{"compound": "N1 Na5 O4 Os1", "space_group": "Cmcm, No. 63", "method": "r2SCAN", "net magnetic moment μ [μB/atom]": 0.0}
{"compound": "ScMg2 intermetallic", "space_group": "P6/mmm, No. 191", "method": "r2SCAN", "net magnetic moment μ [μB/atom]": 0.2}